{"compound": "tantalum nitride", "space_group": "P-6m2, hexagonal", "system": "WC-type structure, in tension along [2-1-13], other stresses relaxed", "method": "DFT (r2SCAN)", "remark": "past the first instability in r2SCAN", "lateral strain ε_lat parallel to [01-10] at 15% axial extension [%]": -2.4, "lateral strain ε_lat parallel to [01-10] at 17.5% axial extension [%]": -2.8, "lateral strain ε_lat parallel to [01-10] at 20% axial extension [%]": -3.2, "lateral strain ε_lat parallel to [01-10] at 22.5% axial extension [%]": -3.7}